First-principles data

KLiRhF<sub>5</sub> (C2/c, No. 15) | r²SCAN | effective electron mass in the c direction: 0.85 m₀
B<sub>2</sub>TeO<sub>5</sub> (C2/c, No. 15) | r²SCAN+rVV10 | electron m* at 12° relative to [10−1]: 2.5 m₀ | electron effective mass along b: 3.3 m₀ | electron m* at 10° relative to [101]: 3.5 m₀